O vacancy with added NH near the interface of SiO2 on the polar faces of 4H-SiC (model 3), 0.8 Å from interface 1 on the amorphous SiO₂ side, Si-face (0001) 4H-SiC/SiO₂ interface | DFT-r2SCAN (remark: one site in one model; one charge is only metastable; the passivant doesn't stay bonded at the defect; its rebonding leaves an atom further out short of a bond; the same calculation in HSE06 missed its lab check) | (+1/0) charge transition level above the VBM of 4H-SiC -1.06 eV | (0/-1) charge transition level above the VBM of 4H-SiC 3.19 eV | (-1/-2) charge transition level above the VBM of 4H-SiC 2.76 eV